r2SCAN+rVV10//rev-vdW-DF2 predicts that the reaction Ir(CH2CHCH2)(CO)2* → Ir(CO)2* + CH2CHCH2* on Si-terminated IrSi(011) (axes b < a < c) (remark: this method puts whole depositions too far uphill) has a reaction energy (each species adsorbed separately) of -0.94 eV.

detailed balance with unit sticking on rev-vdW-DF2 gives SiI4 adsorbed on the (10-12) facet of NbSi2 with Si as the terminating layer (remark: this method missed its lab check on binding energies; some starts fell apart, so it may be short-lived) a log10 of the desorption rate constant in s⁻¹ (200 °C) of 7.5, a log10 of the desorption rate constant in s⁻¹ (300 °C) of 9.0 and a log10 of the desorption rate constant in s⁻¹ (400 °C) of 10.1.

ωB97M-V//ωB97X-D3(BJ) predicts that electron-impact ion-pair formation from gas-phase C2F5I giving C2F5⁺ and I⁻ (parent molecule: pentafluoroiodoethane) (remark: not checked against measurements) has a thermochemical threshold energy at 0 K of 8.40 eV.

rev-vdW-DF2 predicts that CH2C(CH)CH2 adsorbed on the Si-terminated (112) surface of tetragonal MoSi2 has a shortest bond from adsorbate C to surface Si of 1.85 Å, a shortest bond from adsorbate C to surface Mo of 2.48 Å, a longest C-H bond length within the adsorbate of 1.10 Å and a longest C-C bond length within the adsorbate of 1.48 Å.